Calculated properties

Task: estimate the r2SCAN molecular dynamics result for the recoil ejection of Br from the surface of hydroxylated monoclinic HfO2(001), with 7.6 bridging OH per nm², then modified (OH replaced by Br: 0.9 per nm²) (one trajectory with 5.766 eV imparted along the outward normal to the topmost atom, Br, held to the surface by 1 Br-Hf bond, 1.06 nm² surface cell at 0 K).
Answer: rise of the Br (at 14.8 fs) 0.54 Å, rise of the Br (at 28.3 fs) 1.01 Å, rise of the Br (at 43.3 fs) 1.50 Å, rise of the Br (at 59.8 fs) 2.01 Å and rise of the Br (at 77.8 fs) 2.52 Å